Calculated properties

cubic NbCoRhGa in F-43m by DFT-r2SCAN => bulk modulus divided by modulus of rigidity 2.79, longitudinal sound velocity 5.70 km s⁻¹, transverse sound velocity 2.81 km s⁻¹, average acoustic velocity 3.15 km s⁻¹, Debye temp. 388 K, lower limit of lattice thermal conductivity 1.1 W m-1 K-1
orthorhombic Sr2Au3Ga4Si2 in Cmmm by DFT-r2SCAN (remark: metallic, and in good metals electrons carry most of the heat) => bulk modulus divided by modulus of rigidity 2.35, longitudinal sound velocity 3.89 km s⁻¹, transverse sound velocity 2.03 km s⁻¹, average acoustic velocity 2.27 km s⁻¹, Debye temp. 245 K, lower limit of lattice thermal conductivity 0.58 W m-1 K-1
ZrTiS4 in P2/m by r2SCAN+rVV10 => bulk modulus divided by modulus of rigidity 1.42, longitudinal sound velocity 4.68 km s⁻¹, transverse sound velocity 2.82 km s⁻¹, average acoustic velocity 3.12 km s⁻¹, Debye temp. 336 K, lower limit of lattice thermal conductivity 0.75 W m-1 K-1
rhombohedral Y3Rh7Cu2 in R-3m by DFT-r2SCAN (remark: metallic, and in good metals electrons carry most of the heat) => bulk modulus divided by modulus of rigidity 2.95, longitudinal sound velocity 5.15 km s⁻¹, transverse sound velocity 2.49 km s⁻¹, average acoustic velocity 2.80 km s⁻¹, Debye temp. 326 K, lower limit of lattice thermal conductivity 0.86 W m-1 K-1